Simulation summary

crystal & system & functional & remark & result \\
\hline
α-cristobalite SiO2(101) with 4.9 F per nm², after replacing 1.8 O per nm² by 2 F each & reaction O(surface) + 2 HF(g) → 2 F(surface) + H2O(g), 1.63 nm² cell & r2SCAN+rVV10 & not checked against measurements & mean reaction energy (from zero up to this coverage) -0.79 eV; mean reaction energy (from 1.2 per nm² up to this coverage) -0.63 eV \\
reaction Ru(dmpd)2* → Ru(dmpd)* + dmpd* on Ru(10-15) & dmpd: 2,4-dimethylpentadienyl & harmonic transition-state theory on r2SCAN+rVV10//rev-vdW-DF2 & the same calculation in rev-vdW-DF2 missed its lab check on barriers; DFT didn't follow the whole path & log10 of the forward rate constant in s⁻¹ (200 °C) 10.3; log10 of the forward rate constant in s⁻¹ (300 °C) 10.7; log10 of the forward rate constant in s⁻¹ (400 °C) 10.9; log10 of the backward rate constant in s⁻¹ (300 °C, per site at unit coverages) -10.8; log10 of the reaction probability per collision from the gas (300 °C) 0.0 \\
a-InGaZnO$_{4}$ at a low density of 4.75 g/cm³ & Ga atom (bonded to 4 O at 1.81 to 1.89 Å) (the highest in coupling of 4 such), defect-free quenched configuration #8 & HSE06 on r2SCAN geometries & such values missed their lab check; a learned potential made the glass & quadrupole coupling C_Q of ⁷¹Ga 20.5 MHz \\
cyclo[CCCH2CH2CH(O)CHCH2CH2] adsorbed on Ir(211) & - & rev-vdW-DF2 & - & shortest bond from adsorbate O to surface Ir 1.93 Å; shortest bond from adsorbate C to surface Ir 2.01 Å; O-C bond length within the adsorbate 1.43 Å; longest C-C bond length within the adsorbate 1.55 Å \\
gas-phase ion-pair formation e⁻ + nPr → C2H5⁺ + CH2⁻ + e⁻ & parent molecule: propyl radical & B2GP-PLYP-D3(BJ)//ωB97X-D3(BJ) & not checked against measurements & thermochemical threshold energy at 0 K 11.65 eV \\
gaseous GeMe3I & name: iodotrimethylgermane & binary-encounter-Bethe (BEB) theory on Hartree-Fock orbitals with an ωB97M-V threshold & not checked against measurements & electron-impact ionization rate coefficient (Maxwellian electrons, kT = 2 eV) 8.6e-16 m³/s; electron-impact ionization rate coefficient (Maxwellian electrons, kT = 3 eV) 5.7e-15 m³/s; electron-impact ionization rate coefficient (Maxwellian electrons, kT = 5 eV) 3.2e-14 m³/s; electron-impact ionization rate coefficient (Maxwellian electrons, kT = 10 eV) 1.4e-13 m³/s \\
gas-phase reaction Sn(dmap)2 + H2O → Sn(OH)(dmap) + Hdmap & dmap: 1-dimethylamino-2-propoxo & CCSD(T)//PBE0-D3(BJ) & not checked against measurements; the saddle lies below the separated products; the barrier from the reactants' complex may be much higher & activation enthalpy at 298 K (one step, from separated reactants) 37.7 kJ/mol \\
antipolar Pbca phase of HfO$_{2}$ with 12.5% cation-site Ta and 6.25% anion-site N substitution & fully relaxed Hf$_{28}$Ta$_{4}$O$_{60}$N$_{4}$ supercell, one special quasi-random structure & r2SCAN+rVV10 & not checked against measurements & shortest edge of the pseudocubic cell 4.975 Å; middle edge of the pseudocubic cell 5.042 Å; longest edge of the pseudocubic cell 5.205 Å \\